Simulation summary

At the DFT-PBEsol level, intermetallic Ti3Zn2Ga [Cmmm] shows an electronic density of states near the Fermi level (within about 0.2 eV) of 0.923 states/eV per atom, a VRH shear modulus G of 53.80 GPa, a Young's modulus E in the Hill approximation of 141.3 GPa, a ν_VRH of 0.313, a polycrystalline longitudinal sound velocity of 5.560 km s⁻¹ and an aggregate shear-wave velocity V_S of 2.902 km s⁻¹.
At the r2SCAN+rVV10 level, the point defect B_C (site 4 of 4) in Ti4Ta3NbC8 (titanium tantalum niobium carbide) [P-1] (substituted fraction x = 1/16) shows an electronic density of states near the Fermi level (within about 0.4 eV) of 0.283 states/eV per atom.